the gas-phase reaction [Be(OiPr)2]2 → 2 Be(OiPr)2 was studied in ωB97M-V//PBE0-D3(BJ) (remark: not checked against measurements), where its dissociation enthalpy at 298 K equals 242.4 kJ/mol, its Gibbs free energy change of the reaction at 298 K and 1 bar equals 171 kJ/mol, its Gibbs free energy change of the reaction at 500 K and 1 bar equals 121 kJ/mol and its Gibbs free energy change of the reaction at 700 K and 1 bar equals 72 kJ/mol.